{"formula": "tetragonal Rb2SiCl5F", "sg": "I4mm", "xc": "r²SCAN+rVV10", "average volume per atom [A^3/atom]": 25}
{"formula": "trigonal YBiO2S", "sg": "P3m1", "xc": "r2SCAN", "average volume per atom [A^3/atom]": 17}
{"formula": "Bi2NiRuO8", "sg": "Cmmm", "xc": "r²SCAN+U", "average volume per atom [A^3/atom]": 12}
{"formula": "cubic YNi4Al", "sg": "F-43m", "xc": "r2SCAN", "average volume per atom [A^3/atom]": 13}